Calculated properties

At the DFT-r2SCAN level, the (101) face of VCoB₃ (vanadium cobalt boride) (space group Cmcm, No. 63) (nonmagnetic calculation) shows an E_surf of 2.6 J m⁻².

At the DFT-r2SCAN level, L12 Cu₃Pt(111) (slab: large) shows a r2SCAN E_ad(H₂O) of -0.34 eV, a r2SCAN E_ad(NH₃) of -0.80 eV and a ΔE_ad(H₂O) − ΔE_ad(NH₃) from DFT with r²SCAN of 0.45 eV.

At the DFT-r2SCAN level, the (112) surface of ScAu2 (space group I4/mmm) shows an E_surf of 1.4 J m⁻².

According to the study of doping limits (r2SCAN, against HSE06's band edges), Ba2ZnS3 (space group Pnma) has a p-type Fermi-level pinning energy above the valence-band maximum of 0.19 eV and an n-type pinning energy below the CBM of 0.16 eV.